Computed values

Compound, Case, Functional, Remark, Energy of the final state relative to the neutral passivated site alone and H2O in the gas [eV]
"As DB [one Al, one Ga, one In back-bonded] near the Al2O3/As-terminated In0.5Ga0.5As(001) interface", "1.0 Å into the In0.5Ga0.5As from interface 2, the lower As-terminated (001) face of In0.5Ga0.5As against Al2O3, total charge 0, reaction: As-H + H2O → As-OH + H2", HISS, one path at one site in one model; an end point may not be fully relaxed; not checked against measurements, 1.20